| crystal | symmetry | method | energy relative to the P3m1 phase [meV/atom] |
|---|---|---|---|
| 2H-SiGe | - | DFT (r2SCAN) | 4.80 |
| Ga$_{2}$AsBi | P$\bar{4}$m2, tetragonal | DFT-PBEsol | -19.44 |